Computed values

HSE gives Ba3MoN3 in P63/m a volume of 24.6 Å³ per atom. r²SCAN+rVV10 predicts that orthorhombic Pt<sub>2</sub>Y<sub>7</sub>Se<sub>2</sub> in Imm2, orthorhombic has a free path beyond which half of the heat is carried at 300 K by the Boltzmann equation in r2SCAN of 22.0 nm and a share of the heat-carrying phonons' scattering that is by four-phonon collisions at 300 K by the Boltzmann equation in r2SCAN of 6.3 %. r²SCAN predicts that monoclinic TiGe<sub>2</sub>O<sub>6</sub> in C2/c, monoclinic has a shear modulus of 54 GPa and a Young's modulus of 137 GPa. r²SCAN gives LuRuH3 in Cmcm an energy of formation of -0.54 eV per atom. HSE predicts that NaLa5Te8 in I-4 has a lattice thermal conductivity in its best direction at 300 K by the Boltzmann equation in HSE06 of 1.01 W/(m K). HSE predicts that monoclinic C<sub>4</sub>H<sub>6</sub>N<sub>10</sub> in P2<sub>1</sub>/c, monoclinic has a volume of 12.7 Å³ per atom. r²SCAN+rVV10 gives the (100) surface of AgC2O2 in P21/c an ionization potential of 5.64 eV. r²SCAN predicts that the (110) surface of Pb3O2Se in Cmcm has a surface energy of 0.10 J/m². r²SCAN+DMFT at 600 K with a fixed double counting gives orthorhombic Fe<sub>10</sub>V<sub>2</sub>Dy in Immm, orthorhombic a resistivity's change with a tenth of the assumed scattering rate of 7 % and a paramagnet's electronic thermal conductivity at 600 K by DMFT of 15.1 W/(m K). Boltzmann equation in r²SCAN gives AgGa3As2Se2 in P-4m2 a share of the lattice thermal conductivity that is tunnelling between modes at 300 K by the Boltzmann equation in r2SCAN of 4.85 %, a ratio of the best direction's lattice thermal conductivity to the worst's at 300 K by the Boltzmann equation in r2SCAN of 3.11, a lattice thermal conductivity in its worst direction at 300 K by the Boltzmann equation in r2SCAN of 0.98 W/(m K), a mean width of the phonons, as a share of their frequency, at 300 K by the Boltzmann equation in r2SCAN of 2.95 % and a mean lattice thermal conductivity in r2SCAN at 300 K of 2.36 W/(m K). r²SCAN predicts that tetragonal Cr<sub>2</sub>LaSi<sub>2</sub>C in P4/mmm, tetragonal has a density of 5.74 g/cm³, an energy above competing phases of 26 meV/atom, a cohesive energy of 5.06 eV/atom and a states at Fermi level of 0.45 per eV per atom. r²SCAN predicts that a (110) slab of tetragonal Pd<sub>5</sub>Fe<sub>4</sub> in I4/mmm, tetragonal has a surface energy of 1.81 J/m². HSE gives thortveitite-type scandium pyrosilicate a net moment of 0.00 μB per atom. r²SCAN predicts that hexagonal Sc<sub>5</sub>Si<sub>3</sub> in P6<sub>3</sub>/mcm, hexagonal has a resistivity at 300 K of a square wire 8 nm wide in r2SCAN, with any correction for spin-orbit coupling of 122.7 μΩ cm, a Drude lifetime of the electrons at 300 K of 15.2 fs, a phonon-limited resistivity at 77 K by Ziman's formula in r2SCAN, with any correction for spin-orbit coupling of 12.67 μΩ cm, a plasma energy in r2SCAN of 1.84 eV, a rise of the phonon-limited resistivity with temperature at 300 K in r2SCAN, with any correction for spin-orbit coupling of 0.380 % per K and a ratio of the highest to the lowest resistivity by direction in r2SCAN, with any correction for spin-orbit coupling of 1.24. a fit to the RPA's screening (on r²SCAN's bands) gives Ca4Te3Se in P-4m2 an inverse range of the screening of 1.13 Å⁻¹. r²SCAN gives Tb2InGe2 in P4/mbm, no. 127 a ratio of the second-greatest to the greatest of the three principal plasma energies of 0.86, a share of sunlight that a flat surface absorbs of 45 %, a transmittance of daylight through a film 10 nm thick of 21 %, a plasmonic quality −ε1/ε2 at 555 nm of 0.00, a reflectance at 555 nm of 51 % and a contrast of the reflectance between polarisations at 555 nm of 4 points.